At the rev-vdW-DF2 level, CH3CH(CH2)OH on Ru(0001) shows a total net Bader charge summed over the adsorbate atoms of -0.24 e, a change in work function due to adsorption of one adsorbate per 1.02 nm² of -1.05 eV and a largest harmonic frequency of the adsorbed species of 3577 cm-1.